Within r2SCAN, LaAgCu2F8 (No. 82) is found to have a calculated electronic band gap of 1.3 eV.